| Formula | Symmetry | Functional | Remark | Highest zone-center phonon [cm⁻¹] |
|---|---|---|---|---|
| Zn₂SnSiAs₄ | I4̄ | DFT-PBEsol | without LO-TO splitting | 371 |
| ordered Cd₀.₇₅Zn₀.₂₅Te | P3m1 | Stillinger-Weber (force field) | without LO-TO splitting | 261 |
| CaMgPd2O6 | Amm2 | SevenNet-l3i5+D3(BJ) (machine-learned potential) | without LO-TO splitting | 622 |
| Ti3Pt2PdIn2Al | Amm2 | DFT-PBEsol | without LO-TO splitting | 350 |